Simulation summary

compound & space group & system & theory & remark & result \\
\hline
HfZrO4 & Pc & La on Hf's site next to a vacancy of O, polar orthorhombic phase, Hf and Zr in alternate (001) planes, charge -1, on the O site with 2 Hf at 2.04 to 2.13 Å and 1 Zr at 2.17 Å, atom: Hf with 6 O at 2.03 to 2.24 Å, 2.2 Å from the defect & HSE06 ΔSCF on r2SCAN geometries & such values missed their lab check, which had only other elements; the frozen core may make Hf's shifts 10 to 20% too large & ΔBE(Hf 4f) vs. defect-free bulk -0.88 eV \\
layer of (001)-oriented m-HfO$_2$ with an amorphous SiO$_2$ underlayer & - & Hf atom (bonded to 4 O at 1.95 to 2.24 Å and 1 Hf at 3.16 Å; 1.7 Å from the defect's centre; 1.0 Å into the monoclinic HfO2 from the interface) at an O vacancy (charge -1; spin moment 1 μB; 0.8 Å into the monoclinic HfO2 from the interface) in a stack & PBEsol ΔSCF on HSE06 geometries & atoms' shifts narrowly missed their lab check; one small model of the interface; the mean of any spin-split line; includes a move of the unpaired electrons, which photoemission may not show; the frozen core made Hf's shifts 21% too large in test molecules & Hf 4f binding energy shift with respect to the same atom without the defect -1.18 eV \\
amorphous HfO2 on monolayer WS2 & - & Hf atom (bonded to 7 O at 2.03 to 2.26 Å; 2.7 Å from the defect's centre; 4.8 Å into the amorphous HfO2 from the interface) at interstitial H (charge +1; 5.8 Å into the amorphous HfO2 from the interface) in a stack & HSE06 ΔSCF on HSE06+D3(BJ) geometries & atoms' shifts narrowly missed their lab check; one small model of the interface; the frozen core made Hf's shifts 21% too large in test molecules & Hf 4f binding energy shift with respect to the same atom without the defect 0.40 eV \\
monoclinic hafnia & - & Be-for-Hf substitution, charge 0, atom: Hf with 7 O at 2.03 to 2.27 Å and 1 Be at 2.78 Å, 2.8 Å from the defect & PBEsol ΔSCF on r2SCAN geometries & such values missed their lab check, which had only other elements; metastable, as the same atoms form a lower defect; the frozen core may make Hf's shifts 10 to 20% too large & ΔBE(Hf 4f) vs. defect-free bulk -0.04 eV \\
a-HfO$_2$/a-InGaZn$_4$O$_7$ stack & - & Hf atom (bonded to 6 O at 2.01 to 2.24 Å; 2.5 Å from the defect's centre; 4.3 Å into the amorphous HfO2 from the interface) at an O vacancy (charge +2; 3.1 Å into the amorphous HfO2 from the interface) in a stack & PBEsol ΔSCF on HSE06 geometries & atoms' shifts narrowly missed their lab check; one small model of the interface; includes a wider rearrangement of the stack; the frozen core made Hf's shifts 21% too large in test molecules & Hf 4f binding energy shift with respect to the same atom without the defect -0.12 eV; initial-state component of the Hf 4f CLS vs. the same atom in the defect-free cell -0.17 eV; final-state term of ΔE$_B$(Hf 4f) relative to the same atom in the defect-free model 0.05 eV \\
a-Hf$_{0.5}$Zr$_{0.5}$O$_2$/a-SiO$_2$ stack & - & Hf atom (bonded to 6 O at 1.98 to 2.17 Å; 4.1 Å from the defect's centre; 3.3 Å into the amorphous Hf0.5Zr0.5O2 from the interface) at interstitial H (charge +2; spin moment 1 μB; 5.0 Å into the amorphous Hf0.5Zr0.5O2 from the interface) in a stack & r2SCAN ΔSCF on HSE06 geometries & atoms' shifts narrowly missed their lab check; one small model of the interface; the mean of any spin-split line; the frozen core made Hf's shifts 21% too large in test molecules & Hf 4f binding energy shift relative to the average inside the defect-free amorphous Hf$_{0.5}$Zr$_{0.5}$O$_2$ -0.01 eV \\
W(110)/m-HfO$_2$(010)/W(110) MIM structure with 5.6 added oxygen atoms per nm² & - & Hf atom (bonded to 6 O at 2.02 to 2.34 Å and 1 C at 2.23 Å; bonded to the added C; 3.1 Å into the monoclinic HfO2(010) from the electrode's outer plane) at C on O's site (1.5 Å outside the electrode's outer plane) in a stack & r2SCAN ΔSCF & atoms' shifts narrowly missed their lab check; one small model of the interface; without the defect, a final state screened by an electron from the metal, up to 1 eV under the poorly screened one; the frozen core made Hf's shifts 21% too large in test molecules & Hf 4f binding energy shift with respect to the same atom without the defect -0.55 eV \\
orthorhombic Hf$_{0.5}$Zr$_{0.5}$O$_2$ slab between the (111) surfaces of two TiN electrodes, with a further 5.6 O atoms per square nanometre & - & Hf atom (bonded to 1 N at 2.01 Å and 6 O at 2.10 to 2.38 Å; bonded to the added N; 2.9 Å into the orthorhombic Hf0.5Zr0.5O2 from the electrode's outer plane that the polarization points towards) at N on O's site (4.0 Å into the orthorhombic Hf0.5Zr0.5O2 from the electrode's outer plane that the polarization points towards) in a stack & PBEsol ΔSCF on r2SCAN geometries & atoms' shifts narrowly missed their lab check; one small model of the interface; the oxide has a head-to-head domain wall; without the defect, a final state screened by an electron from the metal, up to 1 eV under the poorly screened one; a final state screened by an electron from the metal, up to 1 eV under the poorly screened one; the frozen core made Hf's shifts 21% too large in test molecules & Hf 4f binding energy shift with respect to the same atom without the defect -0.13 eV; initial-state component of the Hf 4f CLS vs. the same atom in the defect-free cell -0.31 eV; final-state term of ΔE$_B$(Hf 4f) relative to the same atom in the defect-free model 0.18 eV \\
a-HfO$_2$/a-In$_3$GaZn$_2$O$_8$ stack & - & Hf atom (bonded to 5 O at 1.96 to 2.07 Å; 2.3 Å from the defect's centre; 2.1 Å into the amorphous HfO2 from the interface) at an O vacancy with added 2 H (charge +4; at the interface) in a stack & HSE06 ΔSCF & atoms' shifts narrowly missed their lab check; one small model of the interface; includes a wider rearrangement of the stack; the passivant doesn't stay bonded at the defect; the frozen core made Hf's shifts 21% too large in test molecules & Hf 4f binding energy shift with respect to the same atom without the defect 0.98 eV \\
monoclinic ZrO2 & P21/c & Hf on Zr's site next to a vacancy of O, charge +2, on the O site with 3 Zr at 2.05 to 2.16 Å, atom: Hf with 6 O at 2.02 to 2.14 Å, part of the defect & HSE06 ΔSCF on r2SCAN geometries & such values missed their lab check, which had only other elements; the frozen core may make Hf's shifts 10 to 20% too large & Hf 4f XPS chemical shift vs. Hf on the Zr site (q = 0) 0.50 eV \\
HfO$_2$/nitrided SiO$_2$ bilayer on a (001)-oriented silicon substrate & - & Hf atom (bonded to 3 O at 1.90 to 2.29 Å and 2 N at 2.05 to 2.22 Å; 0.5 Å into the amorphous SiO2 from the SiO2/HfO2 interface nearest the channel's lower face) in a stack & HSE06 ΔSCF & atoms' shifts narrowly missed their lab check; one small model of the interface; a final state kept from drawing electrons into an empty level; the frozen core made Hf's shifts 21% too large in test molecules; includes this model's interface dipole & ΔBE(Hf 4f) vs. the amorphous HfO$_2$ interior mean -0.56 eV \\
amorphous HfO2 on amorphous In2O3 & - & Hf atom (bonded to 5 O at 1.90 to 2.17 Å; 3.1 Å from the defect's centre; 2.3 Å into the amorphous HfO2 from the interface) at an O vacancy with 2 La in place of 2 Hf beside it (charge 0; 1.6 Å into the amorphous HfO2 from the interface) in a stack & PBEsol ΔSCF on HSE06 geometries & atoms' shifts narrowly missed their lab check; one small model of the interface; includes a wider rearrangement of the stack; the frozen core made Hf's shifts 21% too large in test molecules & Hf 4f binding energy shift relative to the average inside the defect-free amorphous HfO$_2$ -0.23 eV; initial-state contribution to the Hf 4f core-level shift relative to the mean line position inside defect-free amorphous HfO$_2$ -0.27 eV; final-state relaxation component of the hafnium 4f photoemission shift from the average line inside the amorphous HfO$_2$ before the defect is introduced 0.04 eV \\
a-HfO$_2$/a-InGaZnO$_4$ stack & - & Hf atom (bonded to 6 O at 2.01 to 2.16 Å; 4.0 Å from the defect's centre; 4.3 Å into the amorphous HfO2 from the interface) at interstitial O (charge -2; 5.8 Å into the amorphous HfO2 from the interface) in a stack & PBEsol ΔSCF on HSE06 geometries & atoms' shifts narrowly missed their lab check; one small model of the interface; includes a wider rearrangement of the stack; atoms move off their sites; the frozen core made Hf's shifts 21% too large in test molecules & Hf 4f binding energy shift with respect to the same atom without the defect -0.60 eV; initial-state component of the Hf 4f CLS vs. the same atom in the defect-free cell -0.68 eV; final-state term of ΔE$_B$(Hf 4f) relative to the same atom in the defect-free model 0.08 eV \\
β-gallium(III) oxide & - & defect pair of a Hf-for-Ga substitution and an O interstitial, charge -1, on the Ga site with 6 O at 1.94 to 2.07 Å, atom: Hf with 7 O at 2.04 to 2.31 Å, part of the defect & HSE06 ΔSCF on r2SCAN geometries & such values missed their lab check, which had only other elements; the frozen core may make Hf's shifts 10 to 20% too large & Hf 4f XPS chemical shift vs. Hf on the Ga site (q = +1) -1.58 eV \\
HfO$_2$ on (001)-oriented Si & - & Hf atom (bonded to 5 O at 1.95 to 2.19 Å; 3.7 Å from the defect's centre; 2.4 Å into the amorphous HfO2 from the interface) at a Si dangling bond (backed by three Si) (charge 0; spin moment 1 μB; 0.7 Å into the Si from the interface) in a stack & HSE06 ΔSCF & atoms' shifts narrowly missed their lab check; one small model of the interface; the mean of any spin-split line; includes a move of the unpaired electrons, which photoemission may not show; the frozen core made Hf's shifts 21% too large in test molecules & Hf 4f binding energy shift with respect to the same atom without the defect -0.14 eV \\